We ran DFT (PBEsol) on ZrTi3O8 in Immm (+2% biaxial strain in the (001) plane) and found that its hole mass (harmonic mean over directions) is 2.248 m_e, its energy relative to the unstrained cell is 15.24 meV/atom and its mean in-plane stress, positive in tension is 11.10 GPa.
When Nb3AsP2 in C2, #5 (+0.8% isotropic strain within the (001) plane) is calculated with r2SCAN meta-GGA, the lattice constant a is 4.816 Å, the lattice constant b is 11.63 Å, the lattice constant c is 7.518 Å, the density is 6.900 g/cm³, the mean distance to the nearest neighbour is 2.549 Å and the shortest distance from P to its first shell of neighbours is 2.530 Å.
When Ag4TeO5 in P-1, #2 (+2% isotropic strain within the (010) plane) is calculated with DFT (PBEsol), the longest distance from Ag to its first shell of neighbours is 2.511 Å and the strain normal to the (010) plane is -2.176 %.
We ran PET-OMAD-S (machine-learned potential) on Zn8S7Se in P3m1, #156 (+3% [0001] uniaxial strain, lateral dimensions fixed) and found that its energy relative to the unstrained cell is 7.297 meV/atom and its uniaxial stress, positive in tension is 3.916 GPa.
When Fe3Co2Pd5 in C2/m, #12 is calculated with EAM (force field), the volume is 13.3 Å³/atom.
We ran WC on L10 NiZn in P4/mmm (+1% uniaxial strain along [110], other dimensions held) and found that its density of states within about 0.2 eV of the Fermi level is 0.301 states/eV per atom, its energy relative to the unstrained cell is 0.804 meV/atom and its uniaxial stress, positive in tension is 2.478 GPa.
When Y2PtZn in P4/mmm, #123 is calculated with DFT (PBE), the volume is 22.2 Å³/atom.
We ran DFT (PBEsol) on ScBi2GaO6 in R3, #146 (uniaxial [0001] strain of -1.5%) and found that its mean transverse strain is 0.259 %.
When FeV2NbO8 in C2/m, #12 is calculated with DFT (PBE) (remark: not the ground state), the net magnetic moment is 0.42 μB/atom.
When Tc2N in P6_3/mmc, #194 is calculated with DFT (PBE), the density of states within about 0.2 eV of the Fermi level is 0.536 states/eV per atom.
When BaSrHf2O6 in Imm2, #44 is calculated with r2SCAN meta-GGA, the calculated smallest direct gap is 4.535 eV.
We ran WC on Ir2Pd2GeSi in P3m1, #156 and found that its density of states within about 0.2 eV of the Fermi level is 0.538 states/eV per atom.
When AlBiFe2O6 in R3, #146 is calculated with DFT (PBEsol), the hole mass (harmonic mean over directions) is 1.532 m_e and the largest spin moment on one atom is 3.642 μB.
We ran DFT (PBEsol) on Fe2PBr in R-3m, #166 (P = 3 GPa) (remark: doubtful) and found that its density of states within about 0.2 eV of the Fermi level is 0.515 states/eV per atom and its spin polarisation near the Fermi level is -63.65 %.
We ran rSCAN on W2MoN3 in P-6m2, #187 and found that its density of states within about 0.2 eV of the Fermi level is 0.539 states/eV per atom.
When SrCaHf2O6 in Amm2 is calculated with rev-vdW-DF2 (remark: doubtful: it includes the strain energy of another functional's geometry), the formation energy is -3.57 eV/atom.